Simulation summary

a-HfO2 (6.7 OH/nm²), reaction O-[C3H9Si]* + Hf(MeCp)2Me2 → O-Hf(MeCp)2Me* + [C3H9Si]Me (Hf(MeCp)2Me2 = dimethylbis(methylcyclopentadienyl)hafnium) at a full inhibitor layer of (dimethylamino)trimethylsilane (bound by SiMe3(NMe2) + H* → SiC3H9* + C2H7N; 2.5 per nm²), lateral cell area: 1.19 nm² by ωB97M-V//r2SCAN+rVV10 (remark: not checked against measurements; from a constrained structure, not a true saddle; one patch of a glass that a learned potential made) → transition-state level, with the zero of energy at the separated reactants 2.75 eV, activation energy from the adsorbed state 3.65 eV
bare (110) face of tungsten, reaction ZrCp(NMe2)3 → Zr(C5H5)(NMe2)2* + NMe2* (ZrCp(NMe2)3 = (cyclopentadienyl)tris(dimethylamido)zirconium), lateral cell area: 1.13 nm² by RPBE//r2SCAN+rVV10 (remark: r2SCAN+rVV10 missed its lab check on barriers; crowded by its periodic images) → transition-state level, with the zero of energy at the separated reactants 0.71 eV
bare (110) face of molybdenum, reaction Ru(EtCp)2 → C14H17Ru* + H* (by C-H scission; Ru(EtCp)2 = bis(ethylcyclopentadienyl)ruthenium) at a full inhibitor layer of trimethoxy(propyl)silane (bound by Si(nPr)(OMe)3 → SiC5H13O2* + CH2O* + ½ H2; 2.0 per nm²), lateral cell area: 1.54 nm² by optB88-vdW//r2SCAN+rVV10 (remark: not checked against measurements; an unconfirmed saddle) → transition-state level, with the zero of energy at the separated reactants 0.29 eV, activation energy from the adsorbed state 1.26 eV, TS energy on the inhibited surface relative to that on the uninhibited surface, each at its best site 2.77 eV
a-SiO2 (4.1 OH/nm²), reaction [CHO2]* + HfCl4 → Cl* + [CHO2]HfCl3 at a full inhibitor layer of HCOOH (bound by HCOOH + OH* → CHO2* + H2O; 4.1 per nm²), lateral cell area: 1.45 nm² by r2SCAN+rVV10 (remark: not checked against measurements; from a constrained structure, not a true saddle; one patch of a glass that a learned potential made; the slab has a lower form) → transition-state level, with the zero of energy at the separated reactants 0.01 eV, activation energy from the adsorbed state 1.31 eV
a-Al2O3 (7.2 OH/nm²), reaction O-H* + MoO2Cl2 → O-MoO2Cl* + HCl at a full inhibitor layer of butyltrihydroxysilane (bound by Si(nBu)(OH)3 + OH* → SiC4H11O3* + H2O; 3.6 per nm²), lateral cell area: 1.11 nm² by r2SCAN+rVV10 (remark: not checked against measurements; from a constrained structure, not a true saddle; one patch of a glass that a learned potential made; the slab has a lower form) → transition-state level, with the zero of energy at the separated reactants 0.29 eV, activation energy from the adsorbed state 1.13 eV
a-SiO2 with OH:Si = 1:6 (Si36O75H6 cell), reaction Si-O + HF → Si-F + H-O of one molecule with one Si-O bond, one bond selected for low E_product, r = 1.62 Å, θ(Si–O–Si) = 138°, nearest neighbors of attacked Si: 4 O, of leaving O: 2 Si by r2SCAN+rVV10 (remark: barely checked against measurements; the glass is a bond-switching model; probably about 0.2 eV too low, to judge by coupled cluster on molecules) → ΔE‡ (relative to the separated gas molecule and glass) 0.76 eV, barrier height from the molecule's lowest-energy configuration adjacent to the bond 1.32 eV
bare (0001) face of ruthenium, reaction [C5H9O2]* + Ru(tmm)(CO)3 → [C5H9O2]Ru(tmm)(CO)2* + CO (Ru(tmm)(CO)3 = tricarbonyl(trimethylenemethane)ruthenium) at a full inhibitor layer of pivalic acid (bound by tBuCOOH → C5H9O2* + ½ H2; 3.8 per nm²), lateral cell area: 1.57 nm² by optB88-vdW//r2SCAN+rVV10 (remark: not checked against measurements; from a constrained structure, not a true saddle) → transition-state level, with the zero of energy at the separated reactants 2.84 eV, activation energy from the adsorbed state 3.61 eV
bare (111) face of copper, reaction Hf(NO3)4 → HfN4O12* (with its ring open) at a full inhibitor layer of acetylacetone (enol) (bound by Hacac → C5H7O2* + ½ H2; 2.7 per nm²), lateral cell area: 1.48 nm² by rev-vdW-DF2//r2SCAN+rVV10 (remark: not checked against measurements; the inhibitors move aside, over an unknown barrier) → transition-state level, with the zero of energy at the separated reactants -1.06 eV, activation energy from the adsorbed state 0.11 eV, reaction energy from the separated reactants to the adsorbed products -2.45 eV